compound; case; method; remark; ¹¹⁵In quadrupolar coupling constant C_Q [MHz]; asymmetry η_Q of the quadrupole coupling tensor
amorphous-phase InGaZnO4; In atom (bonded to 5 O at 2.11 to 2.26 Å), undefected host, quenched structure no. 7; r2SCAN; "such values missed their lab check, which had only other elements; a learned potential made the glass"; -96; 0.57